First-principles data

| formula | symmetry | system | theory | remark | result |
|---|---|---|---|---|---|
| amorphous Zr63B24Al13 | - | - | DFT (r2SCAN) | a learned potential made the glass; the density missed its lab check | mean coordination by solid-angle shells 11.543; mean bond length by solid-angle shells 2.93 Å |
| beta-Na2S2 | - | electron carriers | r²SCAN+SOC | - | 900 K Seebeck coefficient when doped to 1e+21 carriers per cubic centimeter -77 μV K⁻¹ |
| NiIr3 | C2/m | - | DFT (r2SCAN) | - | Weiss temperature 160 K |
| orthorhombic Nb3Co5 | No. 65 | - | r²SCAN+SOC | - | magnetocrystalline anisotropy constant 0.098 MJ/m³; MCA energy 0.013 meV per magnetic atom |
| trigonal Zn5Te4Se | No. 156 | - | r²SCAN+rVV10 | - | phonon free energy Fph(200 K) -7 meV atom⁻¹ |
| LiAlO2(100)/Pd(001) interface | - | - | r²SCAN+rVV10 with HSE06 band edges | - | Schottky barrier Φn 3.43 eV |
| tetragonal Nd2ThPN5 | No. 140 | - | DFT (r2SCAN) | 4f levels left out | formation energy per atom including spin-orbit coupling -1.540 eV atom⁻¹ |
| CrN | Immm | - | r²SCAN+SOC | - | m_orb(Cr) for M ∥ c -0.019 Bohr magnetons |
| SrGaTaO5 | C2/c | Fe on Ta's site, in the growth that favours it most | r²SCAN with HSE06 band edges | - | formation energy (charge +1, Fermi level at VBM) 0.89 eV |
| monoclinic Ca2Ag2F7 | No. 12 | - | r²SCAN shifted to the HSE06 gap | - | n(589 nm) 0.97 |
| orthorhombic Mg5AuGa2 | No. 55 | - | DFT (r2SCAN) | - | zz component of the Au electric-field-gradient tensor in its principal axis system 7.59 ×10²¹ V/m²; EFG asymmetry parameter η at the Au site 0.83; unsigned quadrupole coupling constant (QCC) of Au 100 MHz; highest NQR transition frequency for Au 55.7 MHz |
| Rb3Ce2PuS6 | C2/m | - | r²SCAN+rVV10 | - | mean Rb Bader volume 28.1 Å^3; mean Ce Bader volume 20.7 Å^3; mean Pu Bader volume 21.1 Å^3; mean S Bader volume 33.9 Å^3 |